Crystal  System  Method  Mean nearest-neighbor separation [Å]  Separation of the outermost nuclei along the surface normal [Å]  Average Ti-site bond length (6 nearest neighbors) [Å]
Hf₂TiS₃Se₃  2D sheet, on the lattice of Hf2ZrS3Se3  PBE  2.556  3.192  2.546